{"compound": "Li2BaSrSb2", "space_group": "P-3m1", "system": "(11-20) slab, t_film = 7.2 Å", "method": "PET-MAD-S 1.6+D3(BJ) (machine-learned potential)", "E_surf [J m⁻²]": 0.8}
{"compound": "BaAs2Te2Se6", "space_group": "P-1", "method": "DFT (PBEsol)", "B_0 [GPa]": 21}
{"compound": "Ca3MgO4", "space_group": "Pmmm", "system": "neutral Mg self-interstitial (Mg_i), 32-atom supercell", "method": "WC", "theoretical maximum gap around the Fermi energy [eV]": 2.934, "theoretical E_gap (HOMO-LUMO) [eV]": 0.118}
{"compound": "Li4Fe3CoO8", "space_group": "C2/m", "system": "neutral Li antisite on the Fe site (Li_Fe) (site 2 of 2), 32-atom host supercell, chemical potentials taken from the elemental phases", "method": "HSE06 hybrid DFT", "remark": "doubtful: it includes the strain energy of another functional's geometry", "energy of formation [eV]": 1.6}
{"compound": "RhPd4Zn5", "space_group": "P4/mmm", "system": "(101) surface, 8.9 Å film", "method": "r2SCAN meta-GGA", "work function [eV]": 4.3}
{"compound": "VMoSb4", "space_group": "Cm", "system": "W-on-Mo substitution (W_Mo), site fraction 1/6", "method": "r2SCAN meta-GGA", "energy of substitution [eV]": 0.7}
{"compound": "InCoSb", "space_group": "F-43m", "system": "neutral In antisite on the Co site (In_Co), 24-atom supercell", "method": "PBEsol+DMFT", "maximum long-time d-shell magnetic moment in the paramagnetic phase [μ_B]": 0.126, "largest instantaneous d-shell magnetic moment [μ_B]": 1.333}
{"compound": "YMnGe", "space_group": "P4/nmm", "system": "(100) slab, t_film = 11.8 Å", "method": "r2SCAN meta-GGA", "remark": "doubtful", "work function [eV]": 3.7}
{"compound": "LaRuGe3", "space_group": "I4mm", "system": "(100) surface, 8.8 Å film", "method": "DFT (PBEsol)", "theoretical bandgap [eV]": 0.0}
{"compound": "Cu2Rh2Al7", "space_group": "C2/m", "method": "r2SCAN meta-GGA", "mean density of states in a window of roughly ±0.4 eV centred on E_F [states/eV per atom]": 0.253}
{"compound": "Ga9TeSe5S3", "space_group": "P31m", "system": "middle pair", "method": "DFT-LDA", "theoretical maximum gap around the Fermi energy [eV]": 0.700, "theoretical E_gap (HOMO-LUMO) [eV]": 0.700}
{"compound": "IrRh", "space_group": "Pmmn", "system": "(010) slab, t_film = 11.4 Å", "method": "DFT-LDA", "mean density of states in a window of roughly ±0.2 eV centred on E_F [states/eV per atom]": 1.136}
{"compound": "Ag9In2Bi", "space_group": "P4/mmm", "system": "neutral C interstitial, 24-atom cell", "method": "HSE06 hybrid DFT", "mean density of states in a window of roughly ±0.4 eV centred on E_F [states/eV per atom]": 0.237}
{"compound": "Ti3VO8", "space_group": "Immm", "system": "neutral O self-interstitial (O_i), 36-atom host supercell, chemical potentials taken from the elemental phases", "method": "DFT (PBEsol)", "energy of formation [eV]": 0.8}
{"compound": "Zr2Ti3Ge4", "space_group": "P21/c", "system": "(010) slab, t_film = 3.4 Å", "method": "DFT-LDA", "work function [eV]": 3.7}
{"compound": "GeSi3C3Sn", "space_group": "P1", "system": "N substituting for C (site 6 of 6), 1 in 12", "method": "r2SCAN meta-GGA", "energy of substitution [eV]": -0.4}
{"compound": "CePd2Al2", "space_group": "Cmme", "system": "Li substituting for Pd (4-fold site), 1 in 12", "method": "DFT (PBEsol)", "total spin magnetic moment of the cell [μ_B]": 3.497, "maximum site-projected spin moment [μ_B]": 0.446}
{"compound": "Sc2ZnGa", "space_group": "Fm-3m", "method": "HISS", "mean density of states in a window of roughly ±0.2 eV centred on E_F [states/eV per atom]": 0.451, "Fermi-surface average of v_F [10⁵ m/s]": 4.953}
{"compound": "CeIr2Sn2", "space_group": "P4/nmm", "method": "HISS", "net magnetization [μB/atom]": 0.2}
{"compound": "YPtAl", "space_group": "Pnma", "system": "(010) slab, t_film = 6.6 Å", "method": "vdW-DF2", "remark": "doubtful: it includes the strain energy of another functional's geometry", "E_surf [J m⁻²]": 1.2}
{"compound": "Mg2HfCu9", "space_group": "R-3m", "system": "Pt-on-Cu substitution (Pt_Cu) (site 1 of 3), site fraction 1/36", "method": "r2SCAN meta-GGA", "mean density of states in a window of roughly ±0.4 eV centred on E_F [states/eV per atom]": 0.470}
{"compound": "BaSiSe3", "space_group": "C2/m", "system": "As-on-Se substitution (As_Se) (3-fold site), As doping level: 4.17%", "method": "optB86b-vdW", "total spin magnetic moment of the cell [μ_B]": 1.003, "maximum site-projected spin moment [μ_B]": 0.298}
{"compound": "Pd4Ga3Ge", "space_group": "R3", "system": "neutral vacant Pd site (Va_Pd) (next to 5 Ga, 2 Ge and 6 Pd), 32-atom host supercell, chemical potentials taken from the elemental phases", "method": "DFT (PBEsol)", "energy of formation [eV]": 1.6}
{"compound": "α-Ti", "method": "DFT-LDA", "mean density of states in a window of roughly ±0.4 eV centred on E_F [states/eV per atom]": 1.367}